Crystal  Space group  System  expt.  Theory  Curie-Weiss temperature from HSE06 energy mapping [K]
Ni2GeO4  Fd-3m  transition: Néel  Curie-Weiss temperature 0 K  HSE06 fit to orders  13